DFT results

- m-ZrO2, point defect Mn_Zr, charge +2, spin 1/2, about C1 symmetry, nucleus: Zr with 7 O at 2.03 to 2.33 Å, 3.94 Å from the atom with the most spin: DD-PBE0 on HSE06 geometries (remark: hardly checked against measurements for such a metal; the ground state is unsure; may be spin-contaminated; the isotropic part is numerically unsure by about 3 MHz; the isotropic part lacks core polarization) isotropic component of the ⁹¹Zr hyperfine tensor -16.9 MHz
- ZrHfO4 (Pc), La_Hf–Ta_Hf complex, polar orthorhombic phase, Hf and Zr in alternate (001) planes, charge -1, spin 1/2, about C1 symmetry, nucleus: Zr with 7 O at 2.04 to 2.26 Å, 3.45 Å from the atom with the most spin: hybrid DFT (HSE06) (remark: hardly checked against measurements for such a metal; the isotropic part is numerically unsure by about 3 MHz; the isotropic part lacks core polarization) isotropic component of the ⁹¹Zr hyperfine tensor -8.11 MHz